Calculated properties

r2SCAN predicts that MgMoZr₂ in P4/mmm, tetragonal has an E_f of -0.02 eV/atom.
r2SCAN predicts that Ba₂SeS₅ in C2, monoclinic has an E_f of -1.27 eV/atom.
PBEsol gives GaInYSc in P4mm, tetragonal an E_f of -0.57 eV/atom.
RPA@r²SCAN predicts that TiHfTaSe6 in P3m1 has an E_f of -1.17 eV/atom.
r2SCAN predicts that In₄GaAs₃P₂ in R3m, rhombohedral has an E_f of -0.37 eV/atom.
rVV10 gives Bi₂Sb₂SeTe₅ in C2/m, monoclinic an E_f of -0.20 eV/atom.
PET-MAD-S 1.6 (machine-learned potential) gives GaAgZr₂ in Fm3̄m, cubic an E_f of -0.28 eV/atom.
PET-MAD-S 1.6+D3(BJ) (machine-learned potential) predicts that SnCsFBr₂ in P2₁/m, monoclinic has an E_f of -1.95 eV/atom.
r²SCAN+D3(BJ)-ATM predicts that W₃TiTa₂ in Cmmm, orthorhombic has an E_f of -0.03 eV/atom.
LDA predicts that TaVCSe₂ in P3m1, trigonal has an E_f of -0.77 eV/atom.
r2SCAN gives CuAgZr₂ in P4mm, tetragonal an E_f of -0.11 eV/atom.
PET-OMAD-S (machine-learned potential) gives Cd₂HgS₂Se in I4̄m2, tetragonal an E_f of -0.46 eV/atom.
r2SCAN gives Pb₂GeTe₂F₂ in P4̄m2, tetragonal an E_f of -1.13 eV/atom.
PBEsol gives SnHf2SiO8 in Cmmm an E_f of -2.88 eV/atom.
PBEsol gives Zn₄Mg₂S₂TeSe₃ in C2, monoclinic an E_f of -0.84 eV/atom.
SevenNet-0 (machine-learned potential) predicts that Cd₄Ba₄SiGe₃ in I4mm, tetragonal has an E_f of -0.45 eV/atom.
PET-OMat-S (machine-learned potential) predicts that SrLaPt2Zn2 in P-3m1 has an E_f of -0.81 eV/atom.
PBEsol predicts that HfSc₂MgO₆ in R3̄, rhombohedral has an E_f of -3.40 eV/atom.
r²SCAN+SOC gives MgBaGeSe₄ in P4/nbm, tetragonal (remark: doubtful: it includes the strain energy of another functional's geometry) an E_f of -1.30 eV/atom.
HSE06 gives Ti₂TaC₃ in P6̄m2, hexagonal (remark: doubtful: it includes the strain energy of another functional's geometry) an E_f of -0.25 eV/atom.
LDA predicts that PbCd₅SSe₅ in R3, rhombohedral (remark: doubtful: it includes the strain energy of another functional's geometry) has an E_f of -0.46 eV/atom.
r²SCAN+SOC gives TiZn5 in Cmmm an E_f of -0.14 eV/atom.
PET-OMAD-S (machine-learned potential) gives MoNbSi in P6̄2m, hexagonal an E_f of -0.60 eV/atom.
vdW-DF-cx gives Ni₂ZrAs₂ in P3̄m1, trigonal an E_f of -0.58 eV/atom.
PBEsol gives AgRb₅O₂Te in P4/mmm, tetragonal an E_f of -0.98 eV/atom.
MACE-MPA-0 (machine-learned potential) gives LaPdGe2Si in I4mm an E_f of -0.72 eV/atom.
SevenNet-0 (machine-learned potential) gives Cr₃NbC₄ in Pm3̄m, cubic an E_f of 0.06 eV/atom.
HSE06 predicts that Ti2AgZn in I4/mmm has an E_f of 0.05 eV/atom.
PBEsol gives Ca4N2HBr in R-3m an E_f of -1.21 eV/atom.
BLYP predicts that NaCoF6 in R-3 has an E_f of -1.98 eV/atom.
HSE06 predicts that ZnAuY₂ in P4/mmm, tetragonal has an E_f of -0.66 eV/atom.
HSE06 predicts that SnAu₂Sr in R3̄m, rhombohedral has an E_f of -0.55 eV/atom.